Simulation summary

Ga2Al [Cmmm]
functional: r²SCAN
shortest Ga–Al distance: 2.84 angstrom
Ga–Ga nearest-neighbor distance: 2.84 angstrom